{"compound": "CdZn2Al2O6", "space_group": "R3m", "method": "MACE-MPA-0+D3(BJ) (machine-learned potential)", "elastic tensor component C44 [GPa]": 32.06, "Poisson's ratio νH in the Hill approximation": 0.379, "longitudinal wave velocity of the polycrystalline aggregate [km/s]": 6.367, "isotropic aggregate VS [km/s]": 2.814, "Debye temperature ΘD from the average sound velocity [K]": 421.8}